Computed values

* wurtzite Zn0.67Mg0.33O(0001) film sandwiched between N-terminated TaN(111) electrodes under short-circuit conditions, 8 cation planes thick, ordered alloy with zigzag chains of the rarer cation, rock-salt TaN strained to fit the film, abrupt single-domain model: r2SCAN+rVV10 (remark: not checked against measurements) electrode ε2 (lower principal value, matched to film, tensile +) 4.4 %, principal strain ε_max of the electrode constrained to the film lattice (negative if compressive) 4.4 %
* ferroelectric Pca2_1 Hf0.5Zr0.5O2(001) film sandwiched between N-terminated TaN(111) electrodes under short-circuit conditions, 8 cation planes thick, ordered alloy, rock-salt TaN strained to fit the film, abrupt single-domain model, polarization counted from cubic fluorite: r2SCAN+rVV10 (remark: not checked against measurements) electrode ε2 (lower principal value, matched to film, tensile +) -2.6 %, principal strain ε_max of the electrode constrained to the film lattice (negative if compressive) -2.4 %
* wurtzite AlN(0001) film sandwiched between C-terminated TaC(111) electrodes under short-circuit conditions, 8 cation planes thick, rock-salt TaC strained to fit the film, abrupt single-domain model: r2SCAN+rVV10 (remark: not checked against measurements) electrode ε2 (lower principal value, matched to film, tensile +) -1.5 %, principal strain ε_max of the electrode constrained to the film lattice (negative if compressive) -1.5 %
* CoAl/Hf0.5Zr0.5O2/CoAl capacitor (polar Pca2_1 (001) film, (110) electrodes, short-circuited), 8 cation planes thick, ordered alloy, CsCl-type CoAl strained to fit the film, abrupt single-domain model, polarization counted from cubic fluorite: r2SCAN+rVV10 (remark: not checked against measurements) electrode ε2 (lower principal value, matched to film, tensile +) -6.9 %, principal strain ε_max of the electrode constrained to the film lattice (negative if compressive) -5.2 %